DFT results

compound  symmetry  case  functional  remark  result  measured
ordered Mg<sub>0.25</sub>Zn<sub>0.75</sub>O  #121  +0.5% [100] uniaxial strain  r2SCAN meta-GGA  -  lattice constant c 9.084 Å; density 4.984 g/cm³; mean distance to the nearest neighbour 1.967 Å; shortest distance from Mg to its first shell of neighbours 1.960 Å; longest distance from Mg to its first shell of neighbours 1.960 Å; mean transverse strain -0.220 %  -
Sr<sub>2</sub>CN<sub>2</sub>F<sub>2</sub>  #164  -  optPBE-vdW  without LO-TO splitting  top optical phonon 2073 cm⁻¹  -
GaB2N3  P3m1  -  MACE-MPA-0 (machine-learned potential)  -  lowest optical phonon at the zone centre (negative if imaginary) 173.7 cm⁻¹  -
Zr<sub>2</sub>LuN<sub>3</sub>  #164  -  PET-OMat-S (machine-learned potential)  -  elastic constant C44 161.9 GPa; Poisson's ratio (Hill average) 0.225; longitudinal speed of sound in a polycrystal 6.784 km/s; transverse speed of sound in a polycrystal 4.041 km/s; elastic Debye temperature 574.1 K  -
L21 AlPd<sub>2</sub>Zr  -  +3% biaxial (001) strain at constant perpendicular cell length  DFT (PBEsol)  -  lowest optical phonon at the zone centre (negative if imaginary) 41.22 cm⁻¹  -
CuAgCl<sub>6</sub>  #149  -  AM05+U  -  volume 20.8 Å³ per atom  -
ordered Rb<sub>0.5</sub>K<sub>0.5</sub>TlBr<sub>0.5</sub>Cl<sub>1.5</sub>  #6  -  DFT (PBEsol)  -  theoretical band gap 3.33 eV  -
GaNi<sub>2</sub>Co  #123  -2% [001] uniaxial strain  MACE-MPA-0 (machine-learned potential)  without LO-TO splitting  top optical phonon 249 cm⁻¹  -
ZnPd<sub>2</sub>Ti  #139  -  MACE-MPA-0 (machine-learned potential)  -  shear modulus (Hill average) 52.12 GPa; Young's modulus (Hill average) 139.1 GPa; elastic constant C11 182.0 GPa; elastic constant C12 113.1 GPa; elastic constant C13 121.6 GPa; elastic constant C33 182.8 GPa  -
In<sub>2</sub>LaRbCl<sub>6</sub>  #146  +1.6% biaxial (10-10) strain at constant perpendicular cell length  r2SCAN meta-GGA  -  mean distance to the nearest neighbour 2.899 Å; shortest distance from La to its first shell of neighbours 2.784 Å; longest distance from La to its first shell of neighbours 2.837 Å  -
ordered Sr<sub>0.5</sub>Ca<sub>0.5</sub>O  #141  -  SG4  -  mean electronic relative permittivity 3.894; long-wavelength refractive index (mean over directions) 1.974; birefringence (extraordinary less ordinary index) 0.000  -
CH<sub>5</sub>NO<sub>2</sub>  #7  under an applied pressure of 3 GPa  r2SCAN+D3(BJ)-ATM  -  volume 7.5 Å³ per atom  -
ordered Hf<sub>0.5</sub>Ti<sub>0.5</sub>GeO<sub>4</sub>  #44  -  r2SCAN meta-GGA  -  density 6.628 g/cm³; mean distance to the nearest neighbour 1.903 Å; lattice constant a 6.393 Å; lattice constant b 6.498 Å; lattice constant c 6.025 Å; mean distance from the Ge site to its 6 nearest neighbours 1.917 Å  -
ZrTe<sub>3</sub>  #11  -  HSE06+D3(BJ)  -  theoretical band gap 0.00 eV  band gap = 0 eV (monoclinic, a metal, no gap)
Ni<sub>2</sub>Co<sub>3</sub>Fe  #10  -  DFT (PBEsol)  -  lattice constant a 4.288 Å; lattice constant b 2.446 Å; lattice constant c 6.027 Å; density 9.196 g/cm³; mean distance to the nearest neighbour 2.446 Å; β of the conventional cell 90.73 °  -
ZnNiLaGe<sub>2</sub>  #119  -  AM05  -  volume 17.7 Å³ per atom  -
AlYTe<sub>3</sub>  #11  -  HSE06 hybrid DFT  -  energy of formation -1.07 eV per atom  -
Mn<sub>5</sub>Si  #65  -  OFR2  -  net moment 0.55 μB per atom  -
Sc<sub>2</sub>Sr<sub>3</sub>O<sub>5</sub>S  #123  -  r2SCAN meta-GGA  without LO-TO splitting  top optical phonon 742 cm⁻¹  -
Ga<sub>2</sub>RuCa  #123  -  r2SCAN meta-GGA  -  theoretical band gap 0.00 eV  -
Sn<sub>3</sub>NbS<sub>8</sub>  #164  -  optPBE-vdW  doubtful: the cell and its end members may not have kept one structure  energy of mixing from SnS2 and NbS2 in the P-3m1 structure 54.23 meV/atom  -
InSc<sub>2</sub>Ag  #123  -  BEEF-vdW  -  volume 21.9 Å³ per atom  -
AlB2-type ScB2  P6/mmm  -  DFT (PBEsol)  -  lowest optical phonon at the zone centre (negative if imaginary) 427.4 cm⁻¹  -
Zn<sub>3</sub>CuBa  #107  -  PET-OMAD-S (machine-learned potential)  doubtful: it relaxed to a cell whose proportions differ from the given one's by over 8%  bulk modulus 51 GPa  -